DFT results

Within r2SCAN+rVV10, the dimer-reconstructed Ge(100)-(2×1) surface, each dimer atom capped by one H, after uptake of 0.8 HCl nm⁻² (1.28 nm² surface cell) (remark: a rebuilt layer, which a real surface needn't reach; this method missed its lab check on level shifts) is found to have a valence-band maximum (VBM) of the upper half-slab on the absolute vacuum scale of -5.24 eV and a CBM of the slab's upper half vs. vacuum of -3.69 eV.
initially bare tetragonal SrTiO3(001), SrO-ended, after replacing 14.9 O per nm² by S (1.21 nm² surface cell) was studied in HSE06//r2SCAN+rVV10 (remark: a rebuilt layer, which a real surface needn't reach; the slab may be too thin), where its valence-band maximum (VBM) of the upper half-slab on the absolute vacuum scale equals -5.42 eV and its CBM of the slab's upper half vs. vacuum equals -3.61 eV.
Within HSE06//r2SCAN+rVV10, fluorinated bixbyite Y2O3(111), with 3.1 bridging F per nm², after adsorbing 3.1 HF per nm² (1.94 nm² cell) (remark: a rebuilt layer, which a real surface needn't reach) is found to have a valence-band maximum (VBM) of the upper half-slab on the absolute vacuum scale of -5.91 eV and a CBM of the slab's upper half vs. vacuum of -1.00 eV.
Within HSE06//r2SCAN+rVV10, GaN(10-10) with NH2 singly capping each uppermost Ga and H singly capping each uppermost N, at an adsorbed HF loading of 8.1 per nm² (0.99 nm² surface cell) is found to have a valence-band maximum (VBM) of the upper half-slab on the absolute vacuum scale of -5.11 eV and a CBM of the slab's upper half vs. vacuum of -1.29 eV.
Within r2SCAN+rVV10, HF/4H-SiC(11-20) at 14.9 HF nm⁻², from the clean surface (1.07 nm² surface cell) (remark: a rebuilt layer, which a real surface needn't reach; this method missed its lab check on level shifts) is found to have a valence-band maximum (VBM) of the upper half-slab on the absolute vacuum scale of -6.90 eV and a CBM of the slab's upper half vs. vacuum of -3.42 eV.
initially unpassivated InP(110) with bromine adsorbed to an areal density of 2.7 atoms/nm² (1.47 nm² surface cell) was studied in r2SCAN+rVV10 (remark: a rebuilt layer, which a real surface needn't reach; this method missed its lab check on level shifts), where its valence-band maximum (VBM) of the upper half-slab on the absolute vacuum scale equals -6.14 eV and its CBM of the slab's upper half vs. vacuum equals -4.78 eV.
Within r2SCAN+rVV10, initially bare rutile SnO2(110), after replacing 3.1 O per nm² by 2 Br each (1.29 nm² cell) (remark: sensitive to the slab's thickness) is found to have a valence-band maximum (VBM) of the upper half-slab on the absolute vacuum scale of -7.01 eV and a CBM of the slab's upper half vs. vacuum of -5.65 eV.
3.7 HCl/nm² adsorbed on hydroxylated monoclinic ZrO2(001) with an initial bridging-OH coverage of 7.5 nm⁻² (1.07 nm² surface cell) was studied in HSE06//r2SCAN+rVV10, where its valence-band maximum (VBM) of the upper half-slab on the absolute vacuum scale equals -8.60 eV and its CBM of the slab's upper half vs. vacuum equals -3.66 eV.
Within HSE06//r2SCAN+rVV10, a rearranged, otherwise bare β-Si3N4(0001) slab with H adatoms at an areal density of 2.7 nm⁻² (1.50 nm² surface cell) is found to have a valence-band maximum (VBM) of the upper half-slab on the absolute vacuum scale of -6.37 eV and a CBM of the slab's upper half vs. vacuum of -2.27 eV.
diamond(100)-(2×1), with one H on each dimer atom, after adsorbing 15.8 O per nm² (1.01 nm² cell) was studied in HSE06//r2SCAN+rVV10 (remark: r2SCAN+rVV10 missed its lab check on level shifts), where its valence-band maximum (VBM) of the upper half-slab on the absolute vacuum scale equals -6.73 eV and its CBM of the slab's upper half vs. vacuum equals -0.96 eV.
Si(110), with one H on each top Si atom, after replacing 7.2 H per nm² by I (1.25 nm² cell) was studied in HSE06//r2SCAN+rVV10 (remark: a rebuilt layer, which a real surface needn't reach; r2SCAN+rVV10 missed its lab check on level shifts), where its valence-band maximum (VBM) of the upper half-slab on the absolute vacuum scale equals -5.39 eV and its CBM of the slab's upper half vs. vacuum equals -4.13 eV.
initially unpassivated GaAs(110) with oxygen adsorbed to an areal density of 26.6 atoms/nm² (1.35 nm² surface cell) was studied in r2SCAN+rVV10 (remark: a rebuilt layer, which a real surface needn't reach; this method missed its lab check on level shifts), where its valence-band maximum (VBM) of the upper half-slab on the absolute vacuum scale equals -5.43 eV and its CBM of the slab's upper half vs. vacuum equals -3.65 eV.
a rearranged form of fluorinated α-Al2O3(1-102), with terminal F and bridging F, after adsorbing 6.6 HF per nm² (1.22 nm² cell) was studied in HSE06//r2SCAN+rVV10 (remark: a rebuilt layer, which a real surface needn't reach), where its valence-band maximum (VBM) of the upper half-slab on the absolute vacuum scale equals -8.74 eV and its CBM of the slab's upper half vs. vacuum equals -1.38 eV.
α-quartz SiO2(0001) with 9.7 F per nm², after replacing 2.8 O per nm² by 2 F each (1.44 nm² surface cell) was studied in HSE06//r2SCAN+rVV10, where its valence-band maximum (VBM) of the upper half-slab on the absolute vacuum scale equals -10.58 eV and its CBM of the slab's upper half vs. vacuum equals -1.89 eV.